First-principles data

At the DD-PBE0 on HSE06 geometries level, the Lu_Hf–Li_i center in monoclinic hafnium(IV) oxide (P21/c) (defect charge +1, electron spin 1/2, point symmetry ~C1) shows a spin population summed over all Hf atoms of -0.04 electrons, a spin population summed over all Li atoms of 0.00 electrons, a spin population summed over all Lu atoms of 0.00 electrons and a spin population summed over all O atoms of 1.04 electrons.

At the DD-PBE0 on HSE06 geometries level, Sc_Hf in hafnium zirconate (Pc) (polar o-phase, layer-ordered Hf/Zr (alternating (001) planes), q = +1, S = 1 state, quasi-C1 symmetry) (remark: a lower, rearranged state exists) shows a spin population summed over all Hf atoms of -0.02 electrons, a spin population summed over all O atoms of 2.08 electrons, a spin population summed over all Sc atoms of -0.02 electrons and a spin population summed over all Zr atoms of -0.04 electrons.